Calculated properties

Calculations on an O atom (bonded to 1 In and 2 Ga; to 1 In, 2 Ga and 1 Zn without the defect; 2.49 Å from the defect) at an O vacancy holding one H (charge +1; as H on metal; the missing O was bonded to 2 In, 1 Ga and 1 Zn; nearest metals Ga at 1.7 Å, In at 2.4 Å, Zn at 2.6 Å, In at 2.8 Å and Zn at 3.2 Å) in amorphous InGaZnO4 with HSE06 on r²SCAN geometries (remark: such values missed their lab check; a learned potential made the glass) yield a ¹⁷O NMR quadrupolar coupling parameter C_Q of 5.39 MHz.